compound, symmetry, theory, density [g/cm³], energy above competing phases [meV/atom], cohesive energy [eV/atom]
NaLiCl2, I41/amd, r²SCAN+rVV10, 2.19, 21, 3.46